First-principles data

At the mBEEF level, ordered Mg1.5Zn0.5IrSi (P3m1) shows a density of states within about 0.4 eV of the Fermi energy of 0.253 states/eV per atom.
At the r2SCAN+SOC level, Y5CuTe4 (I4/m) shows a density of states within about 0.4 eV of the Fermi energy of 0.515 states/eV per atom.
According to DFT-r2SCAN, a silicon-on-antimony substitution in PdPt2Sb2 (R-3m) (1 out of 14) has a density of states within about 0.4 eV of the Fermi energy of 0.370 states/eV per atom.
According to DFT-PBEsol, a neutral O vacancy (site 3 of 4) in Mn3TeO8 (P2) (24-atom cell) has a density of states within about 0.4 eV of the Fermi energy of 0.359 states/eV per atom, a spin polarization around the Fermi energy of 2.74 %, a net spin magnetisation per cell of 19.96 Bohr magnetons and a maximum spin magnetic moment on a single atom of 3.046 Bohr magnetons.
At the DFT-HSE06 level, a neutral silicon-on-aluminum antisite in YAlSi (P31m) (supercell size: 54 atoms) shows a density of states within about 0.4 eV of the Fermi energy of 0.333 states/eV per atom.
According to DFT-r2SCAN, a neutral Au vacancy in AuAg5In2 (Pbam) (32-atom cell) has a density of states within about 0.4 eV of the Fermi energy of 0.290 states/eV per atom.
At the optB88-vdW level, a neutral niobium-on-tungsten antisite in Nb2VWC3 (R3m) (supercell size: 28 atoms) shows a density of states within about 0.4 eV of the Fermi energy of 0.410 states/eV per atom.
At the r2SCAN+rVV10 level, Zn substituting for Pd (site 4 of 5) in MnPd14Cu (P4/mmm) (1 in 28) shows a density of states within about 0.4 eV of the Fermi energy of 1.100 states/eV per atom, a spin polarization around the Fermi energy of -8.10 % and a maximum spin magnetic moment on a single atom of 4.204 Bohr magnetons.
At the PBEsol+SOC level, vanadium on a lattice site in Rh (rhodium) (Fm-3m) (doped with 12.5% vanadium) shows a density of states within about 0.4 eV of the Fermi energy of 1.095 states/eV per atom.
At the DFT-PBEsol level, Mn substituting for Ta in TaNb2MoC2 (P3m1) (1 in 4) shows a density of states within about 0.4 eV of the Fermi energy of 0.441 states/eV per atom, a spin polarization around the Fermi energy of 1.26 %, a net spin magnetisation per cell of 1.695 Bohr magnetons and a maximum spin magnetic moment on a single atom of 1.674 Bohr magnetons.
At the DFT-r2SCAN level, a sulfur-on-nitrogen substitution (site 4 of 5) in Nb4V2CN5 (P3m1) (1 out of 20) shows a density of states within about 0.4 eV of the Fermi energy of 0.350 states/eV per atom.
According to DFT-PBEsol, a neutral vacancy on the silver sublattice (site 5 of 7) in AuAg14Zn (Amm2) (supercell size: 32 atoms) has a density of states within about 0.4 eV of the Fermi energy of 0.244 states/eV per atom.
At the DFT-HSE06 level, CaNiSi2 (C2/c) shows a density of states within about 0.4 eV of the Fermi energy of 0.324 states/eV per atom.
According to MS-PBEl, a neutral vacancy on the rhodium sublattice in Rh2PtSn (P4/mmm) (supercell size: 32 atoms) has a density of states within about 0.4 eV of the Fermi energy of 0.776 states/eV per atom.
At the DFT-HSE06 level, ThRuSi3 (I4mm) shows a density of states within about 0.4 eV of the Fermi energy of 0.281 states/eV per atom.
According to DFT-r2SCAN, Ir8SiO15 (R3) (close pair) has a density of states within about 0.4 eV of the Fermi energy of 0.571 states/eV per atom.